Relaxed structures from a DFT study of these cases:
- Ge on Ga's site with added H near the interface of Al2O3 on GaN(0001)
- Ge on Ga's site near the interface of Al2O3 on GaN(0001)

They can include metastable forms and reference structures, such as a clean host or a free molecule. Learned potentials proposed many of the starting structures, and made any amorphous part.

A periodic cell (Al52Ga74GeH5N75O79, charge +2), relaxed in r2SCAN:
286
Lattice="11.4785 0 0 -0.4415 11.47 0 -0.3313 -0.3754 23.6772" pbc="T T T"
N 7.846 5.494 0.034
N 8.73 2.461 0.111
N 2.524 4.002 0.059
N 10.942 4.781 0.1
N 6.95 8.553 0.148
N 0.789 10.082 0.064
N 6.531 0.174 0.232
N 0.331 1.695 0.177
N 4.746 6.26 0.163
N 3.904 9.365 0.173
N 1.672 7.067 0.284
N 10.038 7.835 0.328
N 9.141 10.899 0.274
Ga 5.153 1.487 0.661
Ga 2.155 2.196 0.682
Ga 7.342 3.736 0.664
Ga 4.305 4.465 0.736
Ga 2.555 10.633 0.714
Ga 8.288 0.739 0.842
Ga 10.465 3.01 0.753
Ga 1.213 5.222 0.761
Ga 9.561 5.982 0.772
Ga 6.55 6.748 0.762
Ga 3.493 7.577 0.787
Ga 5.661 9.832 0.814
Ga 10.949 11.352 0.763
Ga 0.332 8.36 0.854
Ga 8.659 9.103 0.86
N 5.182 1.444 2.665
N 2.106 2.193 2.67
N 10.493 2.973 2.716
N 7.386 3.723 2.674
N 4.3 4.489 2.711
N 1.219 5.229 2.713
N 9.593 5.983 2.728
N 6.532 6.787 2.731
N 3.463 7.566 2.733
N 2.561 10.633 2.688
N 10.929 11.399 2.716
N 8.28 0.694 2.778
N 8.689 9.112 2.789
N 5.637 9.86 2.76
N 0.345 8.325 2.871
Ga 3.438 0.947 3.335
Ga 0.344 1.714 3.349
Ga 5.634 3.214 3.325
Ga 2.55 3.96 3.35
Ga 4.774 6.264 3.348
Ga 1.742 6.967 3.296
Ga 9.948 7.771 3.289
Ga 0.812 10.206 3.304
Ga 6.502 0.189 3.361
Ga 8.717 2.486 3.363
Ga 10.934 4.741 3.374
Ga 7.822 5.483 3.355
Ga 6.931 8.571 3.399
Ga 3.869 9.359 3.361
Ga 9.165 10.893 3.387
Ga 0.333 8.302 5.221
N 6.515 0.18 5.318
N 3.415 0.926 5.312
N 0.341 1.683 5.325
N 8.736 2.467 5.327
N 5.636 3.222 5.294
N 2.531 3.981 5.318
N 10.938 4.748 5.336
N 7.844 5.513 5.314
N 4.754 6.29 5.309
N 1.691 7.006 5.284
N 10.008 7.79 5.284
N 6.959 8.588 5.348
N 3.853 9.356 5.327
N 0.784 10.133 5.293
N 9.186 10.877 5.351
Ga 5.185 1.447 5.944
Ga 4.311 4.497 5.922
Ga 6.527 6.792 5.949
Ga 3.437 7.565 5.947
Ga 11.382 -0.088 5.974
Ga 8.282 0.684 5.96
Ga 2.099 2.201 5.973
Ga 10.499 2.96 5.977
Ga 7.399 3.733 5.951
Ga 1.214 5.248 5.985
Ga 9.603 6.008 5.964
Ga 8.731 9.095 5.971
Ga 5.63 9.873 5.956
Ga 2.539 10.623 5.956
H 0.353 8.427 7.195
N 8.304 0.662 7.917
N 5.168 1.441 7.894
N 2.089 2.203 7.938
N 10.519 2.947 7.941
N 7.413 3.736 7.904
N 4.309 4.512 7.868
N 9.613 6.032 7.918
N 6.54 6.816 7.895
N 3.416 7.574 7.898
N 8.762 9.088 7.925
N 5.611 9.887 7.906
N 1.208 5.28 7.958
N 2.465 10.612 7.951
N -0.474 11.332 7.979
N 0.356 8.383 8.205
Ga 5.631 3.234 8.509
Ga 2.572 3.986 8.548
Ga 4.775 6.295 8.495
Ga 6.958 8.617 8.525
Ga 6.511 0.205 8.565
Ga 3.427 0.962 8.599
Ga 8.733 2.451 8.554
Ga 10.899 4.749 8.597
Ga 7.834 5.523 8.568
Ga 1.731 7.013 8.646
Ga 3.868 9.348 8.559
Ga 9.172 10.868 8.607
Ga 0.35 1.698 8.652
Ga 9.979 7.772 8.662
Ge 0.803 10.157 8.695
N 5.627 3.257 10.43
N 4.779 6.329 10.414
N 6.484 0.257 10.505
N 3.397 0.931 10.538
N 8.739 2.454 10.485
N 2.598 3.983 10.502
N 7.813 5.538 10.526
N 6.982 8.676 10.453
N 3.845 9.38 10.484
N 9.218 10.887 10.539
N 0.34 1.641 10.631
N 10.872 4.751 10.563
N 1.701 7.033 10.597
N 10.052 7.758 10.582
N 0.801 10.052 10.561
Ga 1.221 5.209 11.034
Ga 7.388 3.722 11.059
Ga 4.379 4.562 11.079
Ga 6.509 6.874 11.09
Ga 3.501 7.593 11.118
Ga 8.752 9.121 11.14
Ga 5.632 9.934 11.082
Ga 8.271 0.679 11.197
Ga 5.149 1.531 11.181
Ga 2.124 2.222 11.212
Ga 10.466 2.938 11.167
Ga 2.568 10.63 11.237
Ga -0.095 -0.166 11.344
Ga 9.524 6.012 11.316
Ga 0.324 8.219 11.293
H 8.315 0.591 12.726
O 6.59 7.405 12.845
O 4.765 1.946 12.948
O 7.314 3.357 12.871
O 4.791 4.789 12.911
O 1.099 5.029 12.851
O 3.899 7.527 12.903
O 9.073 8.97 12.95
O 5.319 10.028 12.884
O 1.834 2.449 13.032
O 10.395 3.01 13.091
O -0.233 10.693 13.09
O 2.546 10.817 13.09
O 9.037 6.132 13.155
O 0.228 7.847 13.165
Al 8.142 7.674 13.698
Al 5.606 3.31 13.756
Al 0.516 3.589 13.81
Al 5.303 8.417 13.828
Al 8.721 2.915 13.907
Al 4.059 6.078 13.92
Al 0.855 6.381 13.962
Al 4.149 10.935 13.968
Al 10.565 9.198 14.114
Al 1.136 11.115 14.34
Al 2.869 2.382 14.498
O 2.457 6.191 14.747
O 8.665 1.337 14.754
O -0.267 5.234 14.849
Al 9.358 5.743 14.941
O 6.965 8.642 14.865
O 5.557 0.497 15.017
O 4.131 3.592 14.987
O 4.261 9.452 14.984
O 5.089 6.875 15.078
O 9.643 7.638 15.112
O 3.084 0.712 15.182
O 0.439 0.766 15.209
O 6.669 2.99 15.222
O 8.973 4.035 15.193
O 0.698 9.58 15.231
O 9.446 10.269 15.233
O 1.395 3.126 15.341
Al 10.159 0.527 15.394
Al 7.042 1.19 15.604
O 7.542 5.97 15.671
Al 7.961 9.664 15.953
Al 6.504 7.34 16.148
Al 7.453 4.244 16.29
Al 4.522 0.857 16.509
Al 2.471 6.529 16.484
Al 0.649 2.025 16.648
O 7.259 11.115 16.574
Al 4.324 3.969 16.719
Al -0.107 5.155 16.655
Al 4.096 9.194 16.676
O 10.337 1.547 16.821
O 0.757 6.664 16.792
O 2.643 8.233 16.848
Al 0.96 8.976 16.879
O 9.759 5.845 16.974
Al 9.595 7.626 17.047
O 7.957 8.297 17.098
O 6.158 1.47 17.218
O 3.803 2.37 17.27
O 5.903 4.539 17.355
O 3.191 5.215 17.406
O 5.338 8.079 17.367
O 10.737 8.917 17.441
O 0.113 3.652 17.515
O 3.993 10.78 17.479
O 8.494 3.848 17.777
Al 9.505 2.464 18.04
Al 7.13 0.376 18.092
O 1.52 1.416 18.132
O 1.535 9.823 18.459
Al 9.053 5.374 18.713
O 8.487 1.184 18.767
Al 3.28 2.314 18.96
O 9.678 7.219 19.017
Al 5.065 7.684 19.074
Al 10.278 9.339 19.114
Al 1.54 -0.034 19.183
Al 5.877 4.64 19.185
O 5.908 10.796 19.266
O -0.628 11.051 19.295
Al 0.314 3.486 19.377
O 2.145 3.681 19.39
Al 2.91 5.334 19.373
O 4.63 6.015 19.413
O 1.637 6.648 19.431
O 8.691 10.135 19.394
Al 4.096 10.659 19.377
O 10.552 2.227 19.477
O 10.686 4.965 19.493
O 3.74 8.819 19.452
O 3.384 0.596 19.605
Al 9.869 0.523 19.689
O 4.807 3.264 19.659
O 7.515 5.218 19.706
Al 1.929 8.45 19.652
Al -0.222 6.683 19.845
O 6.499 8.091 19.944
Al 7.115 9.684 19.868
O 0.093 8.518 20.096
O 1.575 -0.297 21.141
O 6.719 2.068 21.347
O 0.524 3.61 21.311
O 3.023 5.16 21.304
O 3.977 10.627 21.334
O 9.331 0.647 21.419
Al 5.231 2.932 21.532
O 5.791 4.764 21.53
O 2.027 8.632 21.48
O 3.406 2.284 21.55
O 8.941 3.858 21.576
Al 7.586 5.132 21.636
O 10.785 6.333 21.587
O 7.231 9.76 21.642
Al 3.157 0.458 21.663
O 8.021 6.92 21.744
O 4.827 7.636 21.744
Al 2.23 3.643 21.831
O 10.024 9.266 21.777
Al 0.467 9.582 21.767
Al 8.334 2.136 21.895
Al 10.593 4.518 21.88
Al 6.625 8.068 21.881
Al 4.47 5.893 21.974
Al 3.661 8.999 21.987
Al 8.755 10.486 22.127
Al 9.623 7.532 22.166
H -0.02 1.313 22.832
H 6.235 -0.229 22.887
H 1.316 6.743 22.941
N 3.087 0.515 23.645
N 5.253 2.863 23.652

A periodic cell (Al52Ga74GeH5N75O79, charge +2), relaxed in r2SCAN:
286
Lattice="11.4785 0 0 -0.4415 11.47 0 -0.3313 -0.3754 23.6772" pbc="T T T"
N 7.861 5.501 0.039
N 8.739 2.463 0.109
N 2.526 4.015 0.07
N 10.95 4.79 0.122
N 6.973 8.551 0.146
N 0.798 10.092 0.057
N 6.548 0.179 0.211
N 0.33 1.696 0.173
N 4.756 6.26 0.157
N 1.682 7.059 0.233
N 3.905 9.368 0.205
N 10.041 7.832 0.29
N 9.15 10.891 0.281
Ga 5.176 1.494 0.636
Ga 2.148 2.211 0.666
Ga 7.356 3.744 0.662
Ga 4.313 4.467 0.734
Ga 2.547 10.63 0.736
Ga 8.304 0.74 0.84
Ga 10.47 3.017 0.758
Ga 1.22 5.242 0.787
Ga 9.573 6.005 0.795
Ga 6.558 6.75 0.76
Ga 3.481 7.555 0.78
Ga 0.338 8.344 0.804
Ga 5.692 9.835 0.789
Ga 10.955 11.351 0.767
Ga 8.689 9.086 0.877
N 5.216 1.455 2.636
N 2.095 2.227 2.648
N 10.504 2.976 2.72
N 7.404 3.735 2.674
N 4.309 4.484 2.709
N 1.225 5.27 2.74
N 6.533 6.79 2.73
N 3.436 7.531 2.726
N 0.349 8.31 2.75
N 5.687 9.862 2.733
N 10.938 11.394 2.721
N 8.291 0.699 2.776
N 9.613 6.016 2.755
N 8.737 9.094 2.811
N 2.552 10.624 2.795
Ga 3.458 1.026 3.242
Ga 0.35 1.709 3.348
Ga 5.656 3.227 3.322
Ga 2.548 3.994 3.349
Ga 4.773 6.258 3.345
Ga 3.945 9.29 3.263
Ga 0.721 10.093 3.308
Ga 6.518 0.192 3.353
Ga 8.73 2.492 3.363
Ga 10.941 4.751 3.38
Ga 7.843 5.5 3.354
Ga 1.674 7.039 3.38
Ga 10.055 7.794 3.385
Ga 6.975 8.563 3.395
Ga 9.17 10.891 3.391
N 3.442 0.987 5.247
Ga 2.591 10.629 5.248
N 6.521 0.182 5.311
N 0.353 1.686 5.324
N 8.744 2.47 5.327
N 5.648 3.224 5.293
N 2.538 3.985 5.318
N 10.944 4.746 5.342
N 7.852 5.52 5.313
N 4.76 6.288 5.306
N 1.663 7.05 5.344
N 6.974 8.589 5.345
N 3.917 9.315 5.259
N 0.777 10.104 5.308
N 10.077 7.813 5.351
N 9.199 10.882 5.356
Ga 5.204 1.453 5.945
Ga 4.318 4.497 5.921
Ga 6.533 6.793 5.946
Ga 3.434 7.551 5.942
Ga -0.08 -0.081 5.977
Ga 8.294 0.687 5.958
Ga 2.099 2.212 5.972
Ga 10.507 2.964 5.979
Ga 7.411 3.741 5.95
Ga 1.221 5.259 5.984
Ga 9.612 6.02 5.963
Ga 0.354 8.323 5.972
Ga 8.748 9.09 5.973
Ga 5.654 9.874 5.95
H 2.263 10.7 7.184
N 8.292 0.666 7.915
N 5.156 1.44 7.895
N 2.091 2.2 7.937
N 10.522 2.935 7.945
N 7.413 3.736 7.902
N 4.307 4.51 7.867
N 9.611 6.021 7.917
N 6.536 6.815 7.892
N 3.416 7.578 7.893
N 8.756 9.09 7.927
N 5.606 9.887 7.898
N 1.205 5.278 7.959
N 0.351 8.376 7.975
N -0.481 11.326 7.985
N 2.435 10.62 8.178
Ga 5.634 3.239 8.51
Ga 2.565 3.996 8.549
Ga 4.769 6.293 8.493
Ga 6.963 8.612 8.522
Ga 6.505 0.204 8.568
Ga 8.732 2.452 8.554
Ga 10.898 4.743 8.592
Ga 7.836 5.527 8.564
Ga 1.686 7.049 8.6
Ga 10.025 7.776 8.607
Ga 3.893 9.318 8.578
Ga 9.156 10.87 8.599
Ga 3.431 1.016 8.661
Ga 0.352 1.685 8.662
Ge 0.7 10.059 8.713
N 5.624 3.255 10.431
N 4.769 6.326 10.411
N 6.975 8.673 10.448
N 6.477 0.252 10.507
N 8.735 2.452 10.486
N 2.592 3.98 10.505
N 7.804 5.537 10.522
N 10.055 7.754 10.547
N 3.841 9.375 10.495
N 9.207 10.887 10.533
N 3.393 0.94 10.579
N 0.341 1.636 10.642
N 10.868 4.746 10.559
N 1.686 7.038 10.567
N 0.767 10.02 10.574
Ga 1.215 5.215 11.022
Ga 7.385 3.723 11.06
Ga 4.374 4.561 11.081
Ga 6.5 6.872 11.085
Ga 3.484 7.583 11.114
Ga 8.753 9.111 11.116
Ga 5.63 9.929 11.089
Ga 8.265 0.677 11.195
Ga 5.156 1.531 11.2
Ga 2.116 2.231 11.241
Ga 10.463 2.937 11.166
Ga 2.55 10.622 11.234
Ga -0.111 -0.17 11.346
Ga 9.519 6.014 11.297
Ga 0.31 8.202 11.294
H 8.305 0.592 12.724
O 1.099 5.038 12.845
O 6.577 7.406 12.837
O 7.313 3.366 12.875
O 4.779 4.787 12.912
O 3.875 7.512 12.902
O 9.072 8.963 12.93
O 5.311 10.017 12.889
O 4.786 1.942 12.96
O 1.829 2.465 13.06
O 10.39 3.011 13.088
O 9.029 6.136 13.14
O -0.244 10.699 13.09
O 2.538 10.824 13.089
O 0.225 7.851 13.17
Al 8.132 7.677 13.683
Al 5.603 3.317 13.76
Al 0.501 3.605 13.817
Al 5.286 8.401 13.828
Al 8.718 2.912 13.903
Al 4.034 6.067 13.931
Al 0.845 6.381 13.963
Al 4.144 10.923 13.967
Al 10.558 9.197 14.105
Al 1.127 11.137 14.327
Al 2.844 2.404 14.541
O 8.655 1.335 14.752
O -0.284 5.228 14.836
O 2.435 6.195 14.77
Al 9.342 5.743 14.929
O 6.96 8.637 14.86
O 5.545 0.482 15.023
O 4.119 3.612 14.993
O 4.238 9.438 14.983
O 5.084 6.872 15.067
O 9.652 7.636 15.103
O 3.062 0.727 15.194
O 0.417 0.783 15.187
O 6.659 2.988 15.228
O 8.977 4.028 15.193
O 0.7 9.615 15.232
O 9.435 10.256 15.222
Al 10.141 0.512 15.388
O 1.365 3.144 15.37
Al 7.031 1.184 15.605
O 7.531 5.958 15.646
Al 7.952 9.656 15.955
Al 6.5 7.33 16.138
Al 7.459 4.237 16.295
Al 4.514 0.849 16.512
Al 2.427 6.507 16.516
Al -0.153 5.089 16.648
O 7.261 11.113 16.576
Al 0.623 1.991 16.65
Al 4.339 3.975 16.728
Al 4.071 9.174 16.675
O 10.324 1.468 16.849
O 0.739 6.544 16.872
O 2.595 8.227 16.854
Al 0.971 9.082 16.894
O 9.73 5.838 16.962
Al 9.615 7.622 17.035
O 7.965 8.281 17.088
O 6.15 1.46 17.219
O 3.805 2.374 17.265
O 5.915 4.542 17.365
O 3.216 5.218 17.422
O 5.326 8.068 17.357
O 10.758 8.919 17.438
O 0.012 3.58 17.518
O 3.978 10.768 17.472
O 8.498 3.834 17.777
Al 9.543 2.469 18.042
Al 7.14 0.384 18.096
O 1.52 1.405 18.125
O 1.551 9.856 18.476
Al 9.054 5.372 18.703
O 8.489 1.199 18.778
Al 3.274 2.318 18.95
O 9.693 7.232 19.008
Al 5.066 7.686 19.069
Al 10.271 9.322 19.119
Al 1.532 -0.019 19.207
Al 5.884 4.644 19.195
O 5.904 10.804 19.263
O -0.63 11.036 19.311
Al 0.304 3.482 19.392
O 2.13 3.681 19.369
Al 2.92 5.328 19.376
O 4.641 6.02 19.432
O 3.744 8.822 19.442
O 8.683 10.132 19.375
Al 4.091 10.662 19.37
O 10.561 2.21 19.506
O 10.697 4.97 19.462
O 1.663 6.651 19.453
O 3.389 0.609 19.612
Al 9.863 0.514 19.688
O 4.795 3.274 19.661
O 7.527 5.216 19.705
Al 1.939 8.453 19.655
Al -0.201 6.678 19.823
O 6.495 8.098 19.942
Al 7.11 9.692 19.867
O 0.109 8.516 20.088
O 1.576 -0.278 21.149
O 6.725 2.079 21.344
O 0.528 3.625 21.318
O 3.035 5.149 21.304
O 3.977 10.631 21.341
O 9.327 0.638 21.422
Al 5.234 2.94 21.532
O 5.803 4.769 21.526
O 2.034 8.65 21.484
O 3.405 2.288 21.569
O 8.955 3.86 21.581
Al 7.598 5.133 21.636
O 10.787 6.326 21.567
O 7.235 9.761 21.64
Al 3.162 0.463 21.668
O 8.02 6.92 21.725
Al 2.232 3.65 21.848
O 4.828 7.65 21.756
O 10.031 9.269 21.761
Al 0.472 9.594 21.762
Al 8.342 2.136 21.89
Al 10.6 4.525 21.908
Al 6.632 8.069 21.878
Al 4.48 5.898 21.964
Al 3.662 9.009 22.009
Al 9.624 7.529 22.137
Al 8.759 10.481 22.134
H -0.033 1.306 22.829
H 6.263 -0.222 22.867
H 1.341 6.701 22.89
N 5.265 2.873 23.644
N 3.092 0.514 23.669

A periodic cell (Al52Ga74GeH5N75O79, charge +2), relaxed in r2SCAN:
286
Lattice="11.4785 0 0 -0.4415 11.47 0 -0.3313 -0.3754 23.6772" pbc="T T T"
N 7.858 5.499 0.042
N 0.793 10.089 0.044
N 8.738 2.46 0.118
N 2.524 4.006 0.069
N 10.951 4.786 0.13
N 6.537 0.174 0.234
N 0.334 1.689 0.193
N 4.745 6.267 0.177
N 6.96 8.556 0.155
N 3.901 9.365 0.19
N 1.681 7.063 0.254
N 10.04 7.835 0.301
N 9.152 10.894 0.289
Ga 5.157 1.485 0.665
Ga 2.156 2.197 0.692
Ga 7.351 3.74 0.672
Ga 4.309 4.467 0.744
Ga 2.544 10.629 0.739
Ga 8.296 0.734 0.85
Ga 10.473 3.009 0.769
Ga 1.225 5.242 0.793
Ga 9.572 6.005 0.801
Ga 6.554 6.752 0.77
Ga 3.478 7.575 0.817
Ga 0.34 8.357 0.83
Ga 5.666 9.83 0.822
Ga 10.964 11.339 0.794
Ga 8.679 9.088 0.885
N 5.182 1.443 2.663
N 2.109 2.203 2.673
N 10.5 2.972 2.725
N 7.392 3.73 2.676
N 4.304 4.49 2.712
N 1.226 5.264 2.742
N 6.528 6.788 2.734
N 2.539 10.624 2.712
N 10.951 11.376 2.744
N 8.284 0.693 2.782
N 9.608 6.016 2.756
N 3.434 7.564 2.76
N 0.351 8.33 2.772
N 8.72 9.093 2.815
N 5.644 9.856 2.765
Ga 3.431 0.939 3.329
Ga 0.352 1.699 3.348
Ga 5.637 3.216 3.322
Ga 2.547 3.978 3.347
Ga 4.761 6.272 3.346
Ga 6.503 0.186 3.358
Ga 8.722 2.487 3.36
Ga 10.94 4.75 3.374
Ga 7.836 5.498 3.353
Ga 1.671 7.042 3.383
Ga 10.054 7.802 3.378
Ga 6.95 8.568 3.396
Ga 3.868 9.358 3.361
Ga 0.793 10.112 3.38
Ga 9.175 10.886 3.388
N 6.515 0.179 5.316
N 3.42 0.93 5.307
N 0.344 1.687 5.324
N 8.734 2.468 5.324
N 5.639 3.22 5.292
N 2.537 3.983 5.315
N 10.939 4.746 5.336
N 7.844 5.514 5.312
N 4.756 6.288 5.308
N 1.658 7.042 5.347
N 10.061 7.805 5.345
N 6.96 8.586 5.347
N 3.861 9.357 5.329
N 0.781 10.102 5.342
N 9.184 10.879 5.354
Ga 8.282 0.684 5.945
Ga 5.186 1.446 5.934
Ga 7.401 3.735 5.942
Ga 4.314 4.497 5.911
Ga 9.605 6.016 5.949
Ga 6.527 6.791 5.94
Ga 3.433 7.561 5.935
Ga 0.341 8.319 5.948
Ga 5.633 9.87 5.947
Ga 2.54 10.625 5.936
Ga 11.389 -0.09 5.953
Ga 2.105 2.204 5.953
Ga 10.499 2.963 5.958
Ga 1.219 5.254 5.968
Ga 8.735 9.085 5.954
N 8.295 0.664 7.909
N 5.165 1.436 7.89
N 2.098 2.2 7.924
N 10.513 2.941 7.928
N 7.41 3.733 7.9
N 4.312 4.507 7.861
N 1.206 5.266 7.95
N 9.61 6.021 7.909
N 6.54 6.811 7.892
N 3.424 7.57 7.892
N 8.755 9.083 7.913
N 5.618 9.884 7.905
N 2.474 10.606 7.942
N 0.356 8.365 7.96
N -0.477 11.327 7.975
Ga 8.731 2.449 8.535
Ga 5.629 3.229 8.495
Ga 2.573 3.987 8.524
Ga 7.838 5.522 8.55
Ga 4.771 6.291 8.477
Ga 6.965 8.609 8.509
Ga 3.872 9.341 8.535
Ga 6.507 0.202 8.553
Ga 3.422 0.949 8.577
Ga 0.356 1.698 8.596
Ga 10.898 4.744 8.568
Ga 1.695 7.038 8.562
Ga 10.032 7.78 8.576
Ge 0.793 10.075 8.585
Ga 9.159 10.86 8.556
N 5.622 3.248 10.425
N 4.775 6.321 10.401
N 6.988 8.668 10.445
N 6.478 0.254 10.504
N 3.395 0.925 10.53
N 8.736 2.447 10.475
N 2.601 3.976 10.485
N 10.869 4.747 10.544
N 7.807 5.528 10.517
N 1.701 7.019 10.542
N 10.046 7.744 10.527
N 3.85 9.371 10.472
N 0.795 10.022 10.513
N 9.194 10.876 10.507
N 0.343 1.663 10.591
Ga 7.382 3.714 11.043
Ga 1.222 5.199 10.993
Ga -0.103 -0.137 11.118
Ga 10.457 2.946 11.144
Ga 4.377 4.558 11.06
Ga 6.504 6.865 11.061
Ga 3.494 7.582 11.088
Ga 8.762 9.101 11.112
Ga 5.638 9.924 11.059
Ga 8.26 0.679 11.183
Ga 5.142 1.528 11.175
Ga 2.129 2.225 11.186
Ga 0.31 8.153 11.205
Ga 2.585 10.627 11.197
Ga 9.519 6.003 11.282
H 8.338 0.57 12.71
H 0.578 10.049 12.676
O 1.093 5.03 12.821
O 6.571 7.387 12.822
O 7.308 3.341 12.859
O 4.784 4.777 12.9
O 3.881 7.519 12.884
O 9.091 8.946 12.937
O 5.324 10.013 12.867
O 4.739 1.94 12.954
O 1.837 2.449 13.005
O -0.131 10.618 13.013
O 10.397 3.005 13.073
O 9.049 6.138 13.144
O 0.245 7.865 13.14
O 2.526 10.797 13.1
Al 5.605 3.308 13.746
Al 8.118 7.656 13.66
Al 0.521 3.585 13.784
Al 5.293 8.399 13.809
Al 8.722 2.914 13.889
Al 4.053 6.069 13.901
Al 0.864 6.377 13.931
Al 4.174 10.913 13.945
Al 10.524 9.082 14.195
Al 2.886 2.391 14.46
Al 1.221 11.145 14.497
O 8.653 1.336 14.739
O 2.453 6.182 14.734
O -0.252 5.248 14.845
O 6.97 8.631 14.838
Al 9.367 5.742 14.937
O 5.537 0.499 15.014
O 4.134 3.591 14.985
O 4.269 9.446 14.975
O 5.085 6.87 15.058
O 9.669 7.641 15.118
O 3.059 0.725 15.209
O 0.401 0.754 15.154
O 6.663 2.99 15.215
O 8.974 4.035 15.173
O 0.692 9.569 15.244
O 9.445 10.269 15.194
O 1.399 3.108 15.306
Al 10.13 0.531 15.406
Al 7.033 1.192 15.593
O 7.546 5.972 15.645
Al 7.959 9.654 15.931
Al 6.501 7.333 16.133
Al 7.455 4.245 16.278
Al 4.529 0.861 16.529
Al 2.485 6.532 16.469
Al 0.653 2.045 16.636
O 7.276 11.115 16.551
Al 4.327 3.971 16.719
Al -0.096 5.184 16.658
Al 4.106 9.195 16.674
O 10.341 1.572 16.801
O 0.759 6.718 16.778
O 2.661 8.231 16.825
Al 0.95 8.901 16.894
O 9.758 5.846 16.951
Al 9.58 7.62 17.088
O 7.948 8.292 17.074
O 6.172 1.459 17.211
O 3.82 2.373 17.285
O 5.91 4.543 17.349
O 3.186 5.214 17.39
O 5.345 8.073 17.354
O 10.716 8.925 17.439
O 0.152 3.67 17.491
O 4 10.779 17.473
O 8.499 3.849 17.76
Al 9.505 2.466 18.036
Al 7.147 0.363 18.084
O 1.513 1.383 18.078
O 1.527 9.8 18.446
Al 9.055 5.365 18.712
O 8.5 1.182 18.755
Al 3.329 2.327 18.992
O 9.665 7.207 19.002
Al 5.07 7.686 19.069
Al 10.286 9.36 19.121
Al 1.551 -0.038 19.159
Al 5.888 4.646 19.189
O 5.915 10.796 19.259
O -0.622 11.06 19.295
Al 0.326 3.501 19.37
O 2.159 3.673 19.376
O 10.707 4.977 19.436
Al 2.916 5.333 19.38
O 4.635 6.014 19.393
O 1.642 6.644 19.422
O 3.742 8.819 19.429
O 8.688 10.14 19.368
Al 4.103 10.655 19.384
O 10.564 2.237 19.459
O 3.39 0.595 19.585
Al 9.877 0.533 19.694
O 4.83 3.266 19.665
O 7.526 5.208 19.706
Al 1.934 8.448 19.657
Al -0.223 6.679 19.84
O 6.499 8.098 19.941
Al 7.123 9.688 19.876
O 0.092 8.505 20.083
O 1.584 -0.296 21.123
O 6.734 2.081 21.346
O 0.529 3.636 21.301
O 3.035 5.157 21.301
O 3.975 10.623 21.33
O 9.337 0.648 21.419
O 3.406 2.285 21.536
O 5.796 4.777 21.534
O 2.03 8.636 21.474
Al 5.245 2.94 21.556
O 8.958 3.861 21.581
O 10.769 6.32 21.568
O 7.242 9.764 21.644
Al 3.154 0.456 21.676
Al 7.594 5.135 21.653
O 8.015 6.923 21.731
O 4.826 7.642 21.743
Al 2.232 3.648 21.848
O 10.025 9.271 21.753
Al 0.473 9.593 21.773
Al 8.345 2.14 21.909
Al 10.602 4.518 21.926
Al 6.627 8.073 21.893
Al 4.472 5.899 21.994
Al 3.657 9.001 22.011
Al 8.764 10.489 22.146
Al 9.619 7.534 22.153
H -0.022 1.293 22.849
H 6.243 -0.232 22.889
H 1.351 6.717 22.911
N 5.258 2.866 23.649
N 3.088 0.513 23.65
